compound, symmetry, case, method, remark, result
monoclinic Ga2O3, -, "V_O–N_O pair, O sites with 3 Ga ligands, mean bond length 1.91 Å, and 4 Ga ligands, mean bond length 2.01 Å, net spin moment 0 μB when the charge is +1 and 1 μB when it is 0, metastable geometry at charge +1", r2SCAN, "one charge is never the lowest (negative U); one vibration describes it poorly; the host also self-traps holes; from an extrapolated curve; such barriers missed their lab check, and real ones can be far lower", "nonradiative hole capture barrier in the Marcus approximation, charge state 0 before capture 0.02 eV"
diamond cubic Si, -, "Fe_i–C_Si pair, total spin moment of 3 μB in the +1 charge state and 2 μB in the 0 charge state, with a metastable structure in the 0 charge state", DD-r²SCAN, "the pair isn't bound at some charges; such barriers missed their lab check, and real ones can be far lower", "Marcus electron-capture barrier, q = +1 0.07 eV; nonradiative hole capture barrier in the Marcus approximation, charge state 0 before capture 1.18 eV"
HfZrO4, Pc, "S on O's site, on the O site with 2 Hf + 2 Zr neighbours at a mean 2.19 Å, net spin 0 μB at charge +4 and 1 μB at charge +3, in a metastable form at charge +3", r2SCAN, "it has rearranged away from the named sites; one charge is never the lowest (negative U); the carrier changes its orbital on the way; one vibration describes it poorly; such barriers missed their lab check, and real ones can be far lower", "Marcus electron-capture barrier, q = +4 0.02 eV"
m-ZrO2, -, "Cd_Zr center, total magnetization (μB): 0 for q = 0, 1 for q = -1", HISS, "a lower electronic state was found; one charge is never the lowest (negative U); one vibration describes it poorly; the host also self-traps holes; from an extrapolated curve; such barriers missed their lab check, and real ones can be far lower", "nonradiative hole capture barrier in the Marcus approximation, charge state -1 before capture 0.20 eV"